First-principles data

At the ωB97M-V/SMD//B3LYP-D4 level, Si–O scission (cluster: Si(OSiH₃)₂(CH₃)-OSiH₃, model for: low-k SiCOH, etchant: aq. H₃PO₄ with H₃O⁺) (3 additional explicit water molecules, 1 M preassociated etchant, direct pathway without adduct formation) (remark: this method missed its lab check; the change with temperature is unreliable) shows a Gibbs energy barrier at 80 °C (largest rise from the reactants or any minimum reached first) of 90.7 kJ/mol, a log10 of the Eyring rate per bond in s⁻¹ (80 °C, 1 mol/L of preassociated etchant) of -0.5, a Gibbs energy barrier at 160 °C (largest rise from the reactants or any minimum reached first) of 107.4 kJ/mol and a log10 of the Eyring rate per bond in s⁻¹ (160 °C, 1 mol/L of preassociated etchant) of 0.0.
At the r²SCAN+rVV10 level, the reaction N-SiH2(SiH3)* + NH3 → N-SiH2(NH2)* + SiH4 (co-reactant's ligand exchange; following N-H* + Si3H8 → N-SiH2(SiH3)* + SiH4; the grafted Si is bonded to one NH of the surface) on NH₂/NH-terminated β-Si₃N₄(0001) (6.0 and 6.0 nm⁻², respectively) (lateral cell size 1.50 nm²) shows a highest occupied level of the slab (before the step, relative to vacuum) of -4.61 eV, a lowest unoccupied level of the slab (before the step, relative to vacuum) of -0.72 eV, a change in the cell's outward dipole (at the transition state, from the surface before the step) of -0.43 e Å and a Hirshfeld charge of the reacting N atom (at the transition state) of -0.15 e.